When the recoil ejection of HfF from the surface of rearranged form of bare monoclinic HfO2(001), then modified (O replaced by 2 F: 11.4 per nm²) (kick along the outward normal to the group HfF as a whole with ligands that it shared with its neighbours, which has 3 Hf-O, 3 Hf-F and 1 F-Hf bonds to the surface and whose Hf lies 1.41 Å below the highest atom, 1.06 nm² cell at 0 K) is calculated with r2SCAN molecular dynamics (remark: not checked against measurements), the estimated outward kinetic energy Ek retained by HfF4 after ejection by a recoil of 32.31 eV is 10.90 eV.